When an O atom (bonded to 1 Ga and 2 Zn at 1.79 to 1.95 Å) in amorphous InGaZnO4 (cooled at 3 K/ps) (defect-free, quenched sample 4) is calculated with HSE06 on r2SCAN geometries (remark: such values missed their lab check; a learned potential made the glass), the quadrupole coupling C_Q of ¹⁷O is 3.55 MHz.